Simulation summary

A surface Al atom (bonded to 6 Al, and to F of the adsorbate; 0.3 Å above the adsorbate-free surface's top heavy atom; one of 2 alike) beside reacted WF6 (split into F5W (on Al) and F (on Al)) on pristine Al(111) (adsorbed at an areal density of 0.91/nm²) was studied in r2SCAN on r2SCAN+rVV10 geometries (remark: other products may be lower), where its Bader charge on Al in the ground state equals 0.85 e and its QTAIM charge of Al in the presence of the core hole, including the hole's charge equals -0.33 e.